We ran r²SCAN+SOC on tetragonal Ag2CuPt [#99] and found that its volume is 15.2 Å³ per atom. When orthorhombic Al6As5Sb [#21] (1 GPa) is calculated with PBEsol, the volume is 23.6 Å³ per atom. We ran MACE-MPA-0 (machine-learned potential) on monoclinic Bi5Ti2O12 [#12] and found that its volume is 14.6 Å³ per atom. When monoclinic Sn4PbMgSe5S [#6] is calculated with MACE-MPA-0 (machine-learned potential), the volume is 27.2 Å³ per atom.